Simulation summary

r2SCAN+rVV10 gives VNaPO5 (C2/c, no. 15) (ferromagnetic (001) sheets with alternating magnetization) a net moment of 0.00 μB per atom.
DFT-PBEsol predicts that GaMn3N (P4/mmm, no. 123) (biaxially strained by -3% in the (001) plane) (remark: not the ground state) has a net moment of 0.00 μB per atom.
DFT-PBEsol gives WVO4 (Cmmm) (spins alternating (001) planes) a net moment of 0.00 μB per atom.
DFT-r2SCAN gives K3MnCo2F9 (P63/mmc) a net moment of 0.73 μB per atom.
HSEsol predicts that GdYN2 (P-6m2) has a net moment of 1.75 μB per atom.
PBE+U gives Al4CoEu (Pmma, no. 51) a net moment of 0.00 μB per atom.
RPBE gives AlCuNiCo (F-43m, no. 216) (remark: not the ground state) a net moment of 0.33 μB per atom.
mBJ predicts that spinel Ni2GeO4 (biaxially strained by +0.75% in the (001) plane) has a net moment of 0.57 μB per atom.